Simulation summary

Compound, System, Theory, Remark, Most stable charge state over the full Si bandgap [e]
Si dangling bond (backed by three Si) with added OH near the interface of nitrided SiO2 on Si(001), 1.4 Å into the Si from interface 1, HISS, one site in one model; shallow levels aren't counted; a lower structure may be missing, 0.00